crystal  system  method  transition-state interatomic distance of the S–Si bond made in the reaction [angstrom]  transition-state interatomic distance of the H–Si bond made in the reaction [angstrom]  d(S–H) at the TS (bond cleaved) [angstrom]  νi(TS), lower bound [cm⁻¹]
otherwise H-passivated Si(110) surface  reaction H2S(g) → SH* + H* (dissociative adsorption) at two bonded surface atoms (bare Si and bare Si), surface supercell of 1.25 nm²  r2SCAN+rVV10  2.32  2.13  1.50  385